{"compound": "amorphous Si3N4 with 4.3 NH2 and 4.3 NH per nm²", "system": "reaction NH2* + H2S → SH* + NH3 (surface group's replacement), in-plane supercell area of 1.16 nm²", "method": "r2SCAN+rVV10", "remark": "its edge-sharing tetrahedra may be unusually reactive; one patch of a glass that a learned potential made", "ZPE contribution to ΔE_rxn (separated products relative to separated reactants) [eV]": 0.05}
{"compound": "gaseous ZnMe(NHtBu)", "system": "name: (tert-butylamido)(methyl)zinc", "method": "binary-encounter-Bethe (BEB) theory on Hartree-Fock orbitals with an ωB97M-V threshold", "remark": "this method missed its lab check", "peak value of the total electron ionisation cross-section Q_ion [Å²]": 18.8}
{"compound": "cubic boron monoarsenide", "space_group": "No. 216", "system": "B-site Fe in the core of the 30° B-core Shockley partial, Burgers vector 1/6⟨112⟩, line along ⟨110⟩, glide plane (111), core structure: glide set, with its core atoms paired along the line, one defect per 13.5 Å of line", "method": "DFT (r2SCAN)", "remark": "this method missed its lab check in Si; an electronic state is unsure", "binding energy to the dislocation (positive = attractive) at a Fermi level 0.11 eV above the VBM [eV]": 1.17, "binding energy to the dislocation (positive = attractive) at a Fermi level 0.7 eV above the VBM [eV]": 1.12}
{"compound": "noncrystalline SiO2 with a mixed termination of Me3SiO (2.1 per nm²) and OH (2.1 per nm²)", "system": "etch step (*O)3Si(OSi(CH3)3) + HF(g) + NH3(g) → (*O)3SiF + NH3(g) + Si(CH3)3(OH)(g) (HF replacing OSi(CH3)3, with NH3 as the proton's relay), Si site, reactant r(Si-O) = 1.59, 1.61, 1.65, 1.65 Å, rupture of the 1.59 Å bond, A_cell = 1.45 nm²", "method": "r2SCAN+rVV10", "remark": "one patch of a glass that a learned potential made; one site of one small amorphous model", "change in outward dipole moment per cell after the reaction step and removal of any gaseous product, relative to the surface before the step [e Å]": -0.07}
{"compound": "Ti diffusion along the coincidence interface of Ru(0001) with Al-terminated α-Al2O3(0001)", "system": "domain-matched at 3:1 surface unit cells, 30° twist, Al2O3 carrying strains of -1.6% and -1.6%", "method": "DFT (r2SCAN)", "remark": "this method missed its lab check; an idealized interface; the cell's two interfaces act on each other across the thin layer", "energy difference between substitutional Ti and the most stable state of Ti there [eV]": 0.00, "ΔE(Ti_Ru–V_Ru) vs. the lowest-energy Ti configuration there [eV]": 1.11, "E(Ti interstitial or interstitialcy) − E(most stable Ti state there) [eV]": 2.80}
{"compound": "Al2O3/GaN(0001) stack", "system": "N atom (bonded to 3 Ga at 1.87 to 1.90 Å; 2.0 Å from the defect's centre; 4.1 Å into the GaN from the interface at the Ga face (0001) of GaN) at a Ga vacancy (charge +3; 3.4 Å into the GaN from the interface at the Ga face (0001) of GaN) in a stack", "method": "PBEsol ΔSCF on HSE06 geometries", "remark": "atoms' shifts narrowly missed their lab check; one small model of the interface; the glass has partly ordered; includes a wider rearrangement of the stack; atoms move off their sites", "defect-induced shift in the N 1s binding energy of the same atom [eV]": -0.63, "N 1s chemical shift due to initial-state effects, relative to the same atom in the defect-free system [eV]": -0.15, "final-state component of the N 1s CLS vs. the same atom in the defect-free cell [eV]": -0.48}
{"compound": "magnesium adatom on platinum (100)", "method": "r2SCAN+rVV10", "nearest Pt neighbor distance in the transition-state geometry of the most favorable hop [Å]": 2.47, "transition-state height above the clean surface's topmost atom, for the lowest-barrier hop [Å]": 2.01, "Bader charge at the saddle point of the lowest-barrier hop [e]": 1.41, "absolute value of the Hirshfeld-projected spin moment on the adatom, easiest-hop TS [μB]": 0.00}
{"compound": "reaction CH3C(O)CHC(CH2)O* → CH3C(O)CHCCH2* + O* on Si-terminated IrSi(011) (axes b < a < c) precovered with 2.5 OH per nm²", "system": "in-plane cell area 1.57 nm²", "method": "rev-vdW-DF2", "remark": "not checked against measurements", "reaction energy for separately adsorbed reactants and products [eV]": 0.73}
{"compound": "aqueous conversion of [CaBr(H2O)6]⁺ (capped octahedral, singlet) to [CaBr(H2O)5]⁺ (octahedral, singlet)", "system": "any H2O consumed or released counted as liquid water", "method": "r2SCAN-D4/SMD//B3LYP-D4 with no outer waters", "remark": "not checked against measurements", "standard Gibbs energy change (ΔG°, 25 °C) [kJ/mol]": 1.3}
{"compound": "gas-phase dissociative ionization e⁻ + AsMe2(NEtMe) → AsMe2⁺ + NEtMe + 2 e⁻", "method": "r2SCAN-D4//ωB97X-D3(BJ)", "remark": "not checked against measurements", "thermodynamic threshold energy at 0 K [eV]": 10.08}
{"compound": "the gas-phase ligand exchange PtH2(MeCp)(CH3) + SiH4 → PtH3(MeCp) + SiH3CH3", "method": "transition-state theory with Eckart tunneling on r2SCAN-D4//ωB97X-D3(BJ)", "remark": "not checked against measurements; a far lower saddle may exist", "log10 k_HPL at 100 °C (k in cm³/molecule/s)": -37.7, "log10 k_HPL at 200 °C (k in cm³/molecule/s)": -32.6, "log10 k_HPL at 300 °C (k in cm³/molecule/s)": -29.2, "log10 k_HPL at 400 °C (k in cm³/molecule/s)": -26.8}
{"compound": "tetragonal P4mm PbZr0.5Ti0.5O3(001) slab between two TiN(001) contacts held at the same potential", "system": "17 cation planes thick, ending in (Zr,Ti)O2, ordered alloy, rock-salt TiN strained to fit the film, abrupt single-domain model", "method": "r2SCAN+rVV10", "remark": "not checked against measurements; the electrode is strained by up to 5.5%; carriers spilled into the film in r2SCAN+rVV10, so barriers and fields reflect a pinned band edge, not the interface", "out-of-plane polarization ratio P_mid-film/P_bulk [%]": 94}
{"compound": "gaseous Zn(OEt)2", "system": "name: diethoxozinc", "method": "G0W0@ωB97X-D3(BJ)//ωB97X-D3(BJ)", "remark": "not checked against measurements", "negative of the energy of occupied level 14 relative to vacuum, counted from the highest, degenerate levels grouped [eV]": 17.6, "negative of the energy of occupied level 15 relative to vacuum, counted from the highest, degenerate levels grouped [eV]": 20.2, "negative of the energy of occupied level 16 relative to vacuum, counted from the highest, degenerate levels grouped [eV]": 20.5, "negative of the energy of occupied level 17 relative to vacuum, counted from the highest, degenerate levels grouped [eV]": 24.0, "negative of the energy of occupied level 18 relative to vacuum, counted from the highest, degenerate levels grouped [eV]": 29.9}
{"compound": "interstitial oxygen near the SiO2-on-Si0.5Ge0.5(001) interface, Si0.5Ge0.5 strained to Si", "system": "z = 0.3 Å into a-SiO2 (z = 0 at interface 1), nearest bonded atoms 2 Si at q = 0 and 2 Si at q = -2", "method": "hybrid DFT (HSE06)", "remark": "one site in one model; shallow levels aren't counted", "charge state with the lowest formation energy at every Fermi level in the Si0.5Ge0.5 gap [e]": 0.00}
{"compound": "CH3Cl(ads) on RuAl(110) with Al/Ru termination", "method": "rev-vdW-DF2", "ΔZPVE on adsorption [eV]": 0.02, "total net Bader charge summed over the adsorbate atoms [e]": 0.00, "ΔΦ upon adsorption (1 adsorbate per 1.01 nm²) [eV]": -0.69, "highest harmonic vibrational frequency of the adsorbate [1/cm]": 3079}
{"compound": "elementary step Pt(CO)* → CO* + Pt* on an Si-terminated PtSi(011) slab (lattice setting b < a < c) carrying 15.8 preadsorbed Si per nm²", "system": "in-plane cell area 1.58 nm²", "method": "harmonic transition-state theory on rev-vdW-DF2", "remark": "this method missed its lab check on clean surfaces' barriers; the surface itself rearranges; the search may have missed a lower arrangement of the layer", "log10 of the forward rate coefficient in s⁻¹ at 200 °C": -0.3, "log10 of the forward rate coefficient in s⁻¹ at 300 °C": 2.2, "log10 of the forward rate coefficient in s⁻¹ at 400 °C": 4.0, "log10 of the reverse rate constant in s⁻¹ at 300 °C, per site at unit coverages": 8.3}
{"compound": "rhombohedral (R3m) InGaZnO4 in which 6.25% of the Ga is replaced by Pb ([Pb] = 7.7×10²⁰ cm⁻³)", "system": "periodically doped crystal, Ga and Zn segregated by layer, neutral dopants, cell held at the pristine r2SCAN size and shape, no spin-orbit interaction", "method": "LAK on r2SCAN geometries", "remark": "not checked against measurements", "theoretical mean height above the valence band edge of the majority-spin impurity band in the forbidden gap [eV]": 1.36, "theoretical E_bottom(in-gap impurity band, majority spin) − EV [eV]": 1.13, "theoretical energy from the top of the valence band to the top of the majority-spin impurity band within the bandgap [eV]": 1.41, "electron occupancy of the in-gap impurity band in the majority-spin channel [%]": 100, "Pb character of the majority-spin in-gap impurity band [%]": 33, "total projected weight on Pb's neighbors of the in-gap impurity states in the majority spin channel [%]": 47}
{"compound": "GaN(10-10), with one F on each top Ga and one H on each top N, after adsorbing 6.1 HF per nm²", "system": "0.99 nm² cell", "method": "RPBE//r2SCAN+rVV10", "remark": "a rebuilt layer, which a real surface needn't reach", "vacuum-level shift ΔE_vac from the unmodified surface, with the slab-interior potential as reference [eV]": 0.73}
{"compound": "Si(100)-p(2×2) (clean, buckled dimers)", "system": "band of the C-H stretch of CH3 bonded to N (mixed with the antisymmetric C-H stretch of CH3 bonded to N; the higher in wavenumber of 2 such; one mode per cell) at the reacting site after the step HfCp(NMe2)3 → Hf(C5H5)(NMe2)2* + NMe2*, in-plane cell area of 1.2 nm²", "method": "DFT (PBEsol)", "remark": "the product may have lower forms", "harmonic wavenumber [1/cm]": 2913}
{"compound": "amorphous oxide with a metal composition of In:Ga:Zn = 1:4:1", "system": "Ga atom (bonded to 5 O at 1.85 to 2.17 Å), defect-free quenched configuration #6", "method": "HSE06 on r2SCAN geometries", "remark": "such values missed their lab check; a learned potential made the glass", "⁷¹Ga C_Q [MHz]": -31.9}
{"compound": "reaction Ti(N(CH3)2)2Cl2* → Ti(CH3NCH2)(N(CH3)2)Cl2* + H* on Al-terminated γ-TiAl(110) precovered with 3.7 N(CH3)2 per nm²", "system": "in-plane cell area 1.37 nm²", "method": "harmonic transition-state theory on RPBE//rev-vdW-DF2", "remark": "may include the slab's own magnetism; the program warned about an electronic state; no saddle was found on the path; may be too fast, as any rise to the separated fragments isn't counted; the reactant is unbound in this method, so this means little", "log10 of the forward rate coefficient in s⁻¹ at 200 °C": -2.0, "log10 of the forward rate coefficient in s⁻¹ at 300 °C": 0.8, "log10 of the forward rate coefficient in s⁻¹ at 400 °C": 2.9}
{"compound": "anatase TiO2 supercell of 16 formula units with 3 Sb and 1 Li substituting for Ti", "system": "lowest in energy of the arrangements tried, cell shape and volume relaxed, space group C2, parent anatase cell axes with a ≤ b", "method": "DFT (LDA)", "remark": "the same calculation in PBEsol on the r2SCAN+rVV10 structure missed its lab check", "high-frequency dielectric constant along a": 5.78, "ε∞ (E ∥ b)": 5.78, "cc component of the high-frequency dielectric tensor ε∞": 5.55}
{"compound": "amorphous oxide of In and Ga in the atomic ratio 1:2", "system": "O atom (bonded to 3 In and 1 Ga; to 2 In and 1 Ga without the defect; 2.40 Å from the defect) at interstitial H (charge -1; as H on metal; nearest metals Ga at 1.8 Å, In at 2.0 Å, In at 2.1 Å, Ga at 3.0 Å and Ga at 3.6 Å)", "method": "HSE06 on r2SCAN geometries", "remark": "such values missed their lab check; a learned potential made the glass; usually not the lowest form at this charge", "oxygen-17 quadrupolar coupling C_Q [MHz]": 2.71}
{"compound": "hexagonal lanthanum sesquioxide", "system": "Y-on-La substitution neighboring an Al-on-La substitution, charge 0, atom: Al with 4 O at 1.79 to 1.81 Å and 1 Y at 3.22 Å, part of the defect", "method": "r2SCAN ΔSCF", "remark": "such values missed their lab check, which had only other elements", "Al 2p BE shift referenced to the aluminum-on-lanthanum defect with charge 0 [eV]": -0.01, "initial-state contribution to the Al 2p core-level shift relative to substitutional Al on the La site in charge state 0 [eV]": -0.02, "final-state component of the Al 2p CLS (vs. Al_La with q = 0) [eV]": 0.01}
{"compound": "2H-MoTe2 (P63/mmc) with Nb on 2% of the Mo sites (2.6×10²⁰ cm⁻³)", "system": "bulk layered crystal, periodic array of neutral dopants, at the undoped r2SCAN+rVV10 lattice, no spin-orbit coupling", "method": "TASK on r2SCAN+rVV10 geometries", "remark": "not checked against measurements", "energy of the K conduction-band valley above the conduction-band minimum (undoped host) [eV]": 0.026, "variation with doping of Ec,K − E_CBM [eV]": 0.006, "depth of the valence valley at K below the valence band edge in the undoped host [eV]": 0.038, "Δ(E_VBM − E_K) of the valence valley at K on doping [eV]": -0.012}
{"compound": "electron-attachment-induced cleavage of vapor-phase TaClBr4 into neutral TaBr4 and the atomic chlorine anion", "method": "CCSD(T)//ωB97X-D3(BJ)", "remark": "not checked against measurements", "thermodynamic threshold energy at 0 K [eV]": -0.04}
{"compound": "Aurivillius-phase strontium bismuth tantalum oxide", "space_group": "No. 36", "system": "interstitial B, using elemental reference phases for the atomic chemical potentials", "method": "r2SCAN with HSE06 band edges", "remark": "a lower state may be missing; not checked against measurements", "formation energy with the Fermi level at midgap [eV]": -4.19, "favoured charge state with the Fermi energy at the middle of the band gap [e]": 3}
{"compound": "rock salt Al0.75Sc0.25N with Ca on 4.17% of the cation sites and Si on 4.17% of the cation sites", "system": "stress-free, one quasi-random Al32Sc12Si2Ca2N48 cell", "method": "r2SCAN+rVV10", "cell volume normalized per cation site [Å³]": 18.52}
{"compound": "surface obtained by adding 4.4 Cl atoms per nm² to bare Al(110)", "system": "recoil ejection of AlCl from the surface, kick along the outward normal to the group fragment of 1 Al and 1 Cl as a whole with ligands that it shared with its neighbours, which has 7 Al-Al, 1 Al-Cl and 1 Cl-Al bonds to the surface and whose Al lies 2.12 Å below the highest atom, 0.90 nm² cell at 0 K, one trajectory after a recoil of 3.208 eV", "method": "r2SCAN molecular dynamics", "force pulling the fragment of 1 Al and 1 Cl back (at 186.82 fs) [eV/Å]": 0.43, "force pulling the fragment of 1 Al and 1 Cl back (at 241.36 fs) [eV/Å]": 0.16}
{"compound": "reaction Cu(hfac)2(g) + Al(CH3)3(g) → CuAl(s) + 7/4 Hhfac(g) + 3/4 CH3CCH(g) + 3/2 CH3F(g) + 1/2 CO(g)", "system": "Hhfac: hexafluoroacetylacetone (enol), hfac: hexafluoroacetylacetonate", "method": "rev-vdW-DF2", "remark": "this method missed its lab check, putting depositions too far uphill", "electronic reaction energy ΔEr [eV]": 0.73, "free energy change of the reaction at 200 °C, 1 bar of each gas [eV]": -1.04, "free energy change of the reaction at 300 °C, 1 bar of each gas [eV]": -1.39, "free energy change of the reaction at 400 °C, 1 bar of each gas [eV]": -1.74}
{"compound": "C diffusion along the coincidence interface of Cu(111) with Ti(0001)", "system": "matched at 4:3 surface cells, rotated by 30°, Ti strained by -0.6% and -0.6%", "method": "DFT (r2SCAN)", "remark": "this method missed its lab check; an idealized interface; the defect probably lies lower away from the interface", "Em of interstitial C along [-101] [eV]": 0.32, "Em of interstitial C along [1-21] [eV]": 0.32}
{"compound": "the reaction Mo(PF3)6* → Mo(PF3)5* + PF3* on Si-terminated tetragonal MoSi2(112) precovered with 1.2 N(CH3)2 per nm²", "system": "1.65 nm² cell", "method": "r2SCAN+rVV10//rev-vdW-DF2", "remark": "the same calculation in rev-vdW-DF2 missed its lab check on clean surfaces' barriers", "Ea from the adsorbed reactant [eV]": 1.48, "ETS relative to the gas-phase reactant [eV]": 0.74, "transition-state destabilization relative to the clean surface, both energies referenced to the gas (positive = less stable) [eV]": -0.09}